Calculated properties

We ran r2SCAN with HSE06's shift on amorphous Sn78Zn17Hf5 oxide (remark: a learned potential made the glass) and found that its optical constant n at 633 nm is 2.074.